Computed values

amorphous InGaZnO4 with a low mass density of 4.75 g cm⁻³, Ga atom (bonded to 5 O; 3.88 Å from the defect) at interstitial H (charge -1; as H on metal; nearest metals Ga at 1.5 Å, In at 3.0 Å, Ga at 3.2 Å, Ga at 3.4 Å and Ga at 3.5 Å); HSE06 on r2SCAN geometries (remark: such values missed their lab check; a learned potential made the glass; usually not the lowest form at this charge); gallium-71 quadrupolar coupling C_Q: -19.3 MHz
ZnF2(110) slab, reaction ZnBr* + F* → Zn vacancy + ZnFBr(g) at a top Zn atom (originally bonded to 5 F), 1.65 nm² cell; rev-vdW-DF2//r2SCAN+rVV10 (remark: not checked against measurements); desorption energy (E_des) of the etch product: 2.76 eV
wurtzite InN (P63mc), H on N's site, charge +2, no free-carrier scattering, 1e20 defects/cm³, averaged over directions; r2SCAN + T-matrix and Boltzmann transport (remark: this method missed its lab check on dopants that give free carriers; the defect's scattering is probably a little low; rough, as an atom is too loosely held to be harmonic); lattice thermal conductivity κ_L at 300 K for a boundary mean free path of 20 nm: 9.07 W m-1 K-1; lattice thermal conductivity κ_L at 300 K for a boundary mean free path of 100 nm: 17.1 W m-1 K-1; lattice thermal conductivity κ_L at 300 K for a boundary mean free path of 1000 nm: 25.5 W m-1 K-1
a-SiO2 with OH coverage of 4.1 nm⁻², Al atom (bonded to 2 C and Cl, and to O of the surface) of intact adsorbed AlMe2Cl, coverage 0.69 per nm²; PBEsol ΔSCF on r2SCAN+rVV10 geometries (remark: not checked against measurements; one small patch, and a learned potential made the glass; the surface is metastable, as it has a lower form); Al 2p3/2 XPS chemical shift vs. gas-phase Al(CH3)2Cl (its Al bonded to 2 C and Cl): -1.65 eV
Al,Y-codoped m-Hf0.5Zr0.5O2 (P21/c), 3.12% Al and 3.12% Y per cation site, compensating V_O on 1.56% of O sites, stress-free, one quasi-random Hf15Zr15AlYO63 cell; r2SCAN (remark: not checked against measurements); energy relative to the polar o-phase (Pca2_1): -49.1 meV per formula unit
dissociative attachment process e + GaF(OH)2 → F⁻ + Ga(OH)2 in the gas phase; B2GP-PLYP-D3(BJ)//ωB97X-D3(BJ) (remark: not checked against measurements); thermodynamic energy threshold E_thr at 0 K: 2.00 eV
Mg-doped wurtzite ZnO with Mg on 33.3% of cation sites, stress-free, one quasi-random Zn32Mg16O48 cell, single domain; r2SCAN+rVV10; e33^clamped-ion: -0.49 C/m²; piezoelectric tensor component e33, internal-displacement contribution: 1.94 C/m²; clamped-ion elastic stiffness constant c33: 294 GPa
amorphous oxide with a metal composition of In:Ga:Zn = 4:1:1, O atom (bonded to 3 In and 1 Zn at 2.08 to 2.29 Å), defect-free, quenched sample 3; r2SCAN with semicore states (remark: such values missed their lab check; a learned potential made the glass); ¹⁷O quadrupole coupling C_Q (eQV_zz/h): 3.04 MHz
LiRuIn2 (Fm-3m); PBEsol + Boltzmann transport with electron-phonon scattering (remark: the same calculation in r2SCAN missed its lab check on Hall coefficients for a constant mean free path); ordinary R_H (295 K, B → 0): 0.434 ×10⁻¹⁰ m³/C; μ_Hall (T = 295 K, e-ph scattering only): 4.3 cm²/(V s)
MoSi2 (I4/mmm), Ir at the Mo position; LAK + defect scattering theory (remark: not checked against measurements; only the initial slope, as a whole at.% may add far less; may not be converged with the cell's size); Δρ_0,avg/c in the dilute limit: 237 μΩ cm per at.%
cuprite (Cu2O), Si interstitial; r2SCAN (remark: the spin is unsure; a lower state may be missing); number of unpaired electrons in the +2 charge state: 0.0; number of unpaired electrons in the +1 charge state: 1; number of unpaired electrons in the 0 charge state: 0.0; number of unpaired electrons in the -1 charge state: 1; Si local moment for q = +1 (PAW sphere): 0.06 μ_B; Si local moment for q = -1 (PAW sphere): 0.06 μ_B
SrTiO3 crystallized in a perovskite lattice, (110) film at -2% biaxial strain, space group Imm2, pseudocubic axes a ≤ b; PBEsol on r2SCAN+rVV10 geometries (remark: this method missed its lab check); a-axis high-frequency permittivity ε_∞: 6.32; electronic dielectric constant ε_∞ along b: 6.32; optical-frequency dielectric constant for E ∥ c: 6.32
gaseous MoF4Cl2, name: dichlorotetrafluoromolybdenum; ωB97M-V//ωB97X-D3(BJ) (remark: not checked against measurements); first vertical ionization energy: 12.40 eV; AIE: 10.95 eV; vertical electron affinity: 4.43 eV; EA_adiab: 4.80 eV; first VDE of the corresponding monoanion: 5.09 eV
wurtzite GaN (P63mc), Cu at the Ga position, net spin 1 μB at charge -1 and 0 μB at charge -2; HSE06 (remark: such energies were too low in their lab check); optical ionization energy (vertical) for electron detrapping from charge -2: 0.82 eV; vertical PL energy, valence band hole captured by the defect at q = -2: 2.39 eV
amorphous Al2O3 with 7.2×10¹⁴ OH/cm², reaction OH* + BuNH2 → C4H10N* + H2O (BuNH2 = butylamine), 1.11 nm² cell, gas at 10 Pa; transition-state theory on r2SCAN+rVV10 (remark: this method missed its lab check on sticking probabilities; one patch of a glass that a learned potential made; the slab has a lower form); log10 of the net rate per site in s⁻¹ at 150 °C, ignoring competing reactions: -7.1; log10 of the net rate per site in s⁻¹ at 250 °C, ignoring competing reactions: -2.7; log10 of the net rate per site in s⁻¹ at 350 °C, ignoring competing reactions: -1.4; log10 of the net rate per site in s⁻¹ at 450 °C, ignoring competing reactions: -1.2
Ir_5 cluster adsorbed on Cu(100), lowest form found, unreacted with the surface; PBEsol (remark: the same calculation in r2SCAN+rVV10 missed its lab check; a larger cell may hold a lower, longer shape); cluster binding energy per atom vs. separated adatoms on the surface (positive = bound): 1.07 eV; energy required to detach a single atom from the cluster onto the bare surface as an isolated adatom: 1.25 eV; energy per atom above the bulk-metal reference: 1.57 eV; cohesive energy per atom of the adsorbed cluster, including its bonding to the surface, vs. free atoms (positive = bound): 6.81 eV
bare RuAl (110) substrate, surface Ru atom (bonded to H, 6 Al and 4 Ru; level with the adsorbate-free surface's top heavy atom) beside intact adsorbed HfCp(NMe2)3, coverage 1.00 per nm²; r2SCAN on r2SCAN+rVV10 geometries (remark: partly dissociated, with a bond stretched by over 18%; at best metastable, as a reacted form is lower); ground-state Bader charge of Ru: -1.70 e; Ru Bader charge (core-hole state, incl. hole charge): -1.54 e
amorphous InZnO_x (In/Zn = 1/1), O atom (bonded to 2 In and 2 Zn at 2.03 to 2.34 Å), defect-free, quenched sample 2; HSE06 on r2SCAN geometries (remark: such values missed their lab check; a learned potential made the glass); ¹⁷O quadrupole coupling C_Q (eQV_zz/h): 4.39 MHz
carbon–lead neutral-atom pair in isolation, lowest electronic state found, relative to the separate atoms; scalar-relativistic Hartree-Fock (remark: not checked against measurements; lacks spin-orbit coupling, which matters here); pair potential V(r) at r = 1.4 Å: 11.00 eV; pair potential V(r) at r = 1.5 Å: 6.875 eV; pair potential V(r) at r = 1.6 Å: 3.646 eV; pair potential V(r) at r = 1.8 Å: 0.158 eV; pair potential V(r) at r = 2 Å: -1.138 eV
Si (Fd-3m), Si-site C impurity at the 90-degree Shockley partial dislocation, Burgers vector 1/6⟨112⟩, line along ⟨110⟩, glide plane (111), core structure: glide set, with the double-period reconstruction, one defect per 15.4 Å of line; r2SCAN; nearest-neighbor distance of C in bulk, q = 0: 2.01 Å; q_Löwdin(C), bulk, defect charge 0: -0.77 e; defect-induced volume change upon relaxation in the bulk, charge 0: -25.1 Å3
the aqueous equilibrium [AsO2(HO2)2]⁻ + H2O ⇌ [AsO2(HO2)2(OH)]²⁻ + H⁺, ligand, in any protonation state: peroxide; DLPNO-CCSD(T)/CBS//B3LYP-D4 plus ωB97M-V/SMD solvation with no outer waters and a literature proton hydration energy (remark: the same calculation in ωB97M-V/SMD missed its lab check; the method's mean absolute error on like measurements is 4.4 log units); pK_a at 25 °C: 16.3
niobium–cadmium neutral-atom pair in isolation, lowest electronic state found, classical scattering by the repulsive part of the potential, Nb striking Cd at rest, by laboratory energy; scalar-relativistic r2SCAN (remark: not checked against measurements); nuclear stopping cross section at 183 eV: 459 eV Å²; nuclear stopping cross section at 548 eV: 866 eV Å²; nuclear stopping cross section at 1826 eV: 1650 eV Å²; nuclear stopping cross section at 5479 eV: 2670 eV Å²
amorphous HfO2 with 6.7×10¹⁴ OH/cm², reaction O-H* + HfCl4 → O-HfCl3* + HCl at a full inhibitor layer of butanethiol (bound by BuSH + OH* → C4H9S* + H2O; 3.3 per nm²), less one molecule per cell,, 1.19 nm² cell; HSE06-D3(BJ)//r2SCAN+rVV10 (remark: not checked against measurements; one patch of a glass that a learned potential made); E(adsorbed products) − E(separated reactants): -1.40 eV
one Na atom on defect-free freestanding single-layer 1T-PtSe2; HSE06+rVV10 on r2SCAN+rVV10 geometries (remark: not checked against measurements); energy barrier for passing through the monolayer from the landing site: 4.32 eV
amorphous oxide with a metal composition of In:Ga:Zn = 1:3:2, O atom (bonded to 1 Ga and 2 Zn; 3.64 Å from the defect) at an O vacancy holding one H (charge -1; as H on metal; the missing O was bonded to 3 Ga and 1 Zn; nearest metals Ga at 2.0 Å, Ga at 2.2 Å, Ga at 2.4 Å, Zn at 2.4 Å and Ga at 3.0 Å); r2SCAN (remark: not checked against measurements; a learned potential made the glass; it may ionize in a larger cell; metals trap two of the electrons, and in HSE06 such forms are almost never as stable as charge +1; includes a lasting rearrangement of the glass; without the cell's charged background, about 0.2 eV higher per unit of positive charge; with the core hole its sign may differ); initial-state O 1s core-level shift (CLS) from the mean O binding energy in the defect-free film: -0.14 eV; change in the atom's initial-state O 1s binding energy on introducing the defect: 0.09 eV
NbAs (I41md), freestanding 0.69 nm (100) film, 4 atomic layers, 300 K, current along [001]; r2SCAN (remark: not checked against measurements; a slightly lower magnetic state may exist); conductance per unit width in the ballistic limit: 1.99 G₀/nm; area-specific ballistic conductance G_bal/A: 0.222 ×10¹⁵ S/m²; ratio of ballistic conductance per cross-sectional area to that of the bulk: 10.7; conductivity ratio σ/σ_bulk assuming equal, constant relaxation times: 6.88
bare TiN (100) substrate, C atom (bonded to 2 H and C, and to Ti of the surface; one of 2 alike) of intact adsorbed C2H4, coverage 0.86 per nm²; r2SCAN ΔSCF on r2SCAN+rVV10 geometries (remark: not checked against measurements); chemical shift of the carbon 1s binding energy relative to C with 2 H and one C as neighbours in C2H4 vapour after adding the work function of the surface without adsorbate: -3.45 eV; initial-state contribution to the C 1s core-level shift relative to C bonded to 2 H and C in gas-phase C2H4 (work function of the adsorbate-free surface added): 0.47 eV; final-state contribution to the C 1s core-level shift relative to C bonded to 2 H and C in gas-phase C2H4 after adding the work function of the adsorbate-free surface: -3.92 eV
aqueous cleavage of the Si-H bond of Si(OSiH3)3-H (a cluster model of silicon's native oxide) by HF with H3O⁺, 3 further explicit waters, etchant at 1 mol/L, its parts already together, associative path; PBE0-D3(BJ)/SMD//B3LYP-D4 (remark: this method missed its lab check); ΔG(separated reactants → reactant complex) at 25 °C: 38.8 kJ/mol; ΔG(separated reactants → TS1) for Si-F formation with 2 H transfers at 25 °C: 77.4 kJ/mol; Gibbs free energy change for forming the intermediate adduct from the separated reactants at 25 °C: 72.0 kJ/mol; ΔG‡ of TS2 (Si–H scission with H transfer, 25 °C) measured from the separated reactants: 97.6 kJ/mol; ΔG(separated reactants → product complex) at 25 °C: -60.5 kJ/mol
the aqueous half-reaction [Cu(SO3)(H2O)3] + e⁻ ⇌ [Cu(SO3)(H2O)2]⁻ + H2O, ligand, in any protonation state: sulfite; r2SCAN-D4/SMD//B3LYP-D4 with 12 explicit outer waters (remark: the method's mean absolute error on like measurements is 0.30 V); standard reduction potential on the SHE scale: 0.10 V
reaction Rh(C2H4)(Cp)* → Rh(C2H4)* + (Cp)* on Si-terminated MnP-type RhSi(011) (axes b < a < c); optB88-vdW//rev-vdW-DF2 (remark: the same calculation in rev-vdW-DF2 missed its lab check; the barrier may be far too high, as the path may not begin at the reactant's lowest pose; DFT didn't follow the whole path); barrier height from the adsorbed reactant to the transition state: 0.47 eV
bare Rh(111), C atom (bonded to 3 H and C; 6.5 Å above the adsorbate-free surface's top heavy atom) of intact adsorbed Si(OEt)4, coverage 1.01 per nm²; r2SCAN ΔSCF on r2SCAN+rVV10 geometries (remark: not checked against measurements); initial-state part of the C 1s shift (relative to C bonded to 3 H and C in gaseous Si(OEt)4, after adding the adsorbate-free surface's work function): 2.33 eV
clean (0001) facet of Ru, reaction [CH3O3S]* + HfCl4 → Cl* + [CH3O3S]HfCl3* at a full inhibitor layer of methanesulfonic acid (bound by MeSO3H → CH3SO3* + ½ H2; 5.7 per nm²), 1.57 nm² cell, gas at 10 Pa; transition-state theory on r2SCAN+rVV10 (remark: not checked against measurements; from a constrained structure, not a true saddle; the product can fall back, so it assumes a further step that takes 1 s; the top may be a constrained point on the way into the layer; with estimated vibrations); log10 of the net rate per site in s⁻¹ at 150 °C, ignoring competing reactions: -8.0; log10 of the net rate per site in s⁻¹ at 250 °C, ignoring competing reactions: -6.5; log10 of the net rate per site in s⁻¹ at 350 °C, ignoring competing reactions: -6.4